(0 2 3) α-PbO2-type tin dioxide surface, SnO2-terminated, with SnO2 beneath, from the bulk band edges by HSE06 → ionisation energy 8.43 eV; vs measured: SnO2 (P42/mnm): ionisation energy = 7.9 eV (valence band maximum relative to vacuum)
IGZO [P2/m], Li substituting for Zn next to a missing O atom, an ordered alloy by r²SCAN → metastable (0/+1) defect level above the top of the valence band 1.94 eV, metastable (−1/0) defect level above the top of the valence band 1.87 eV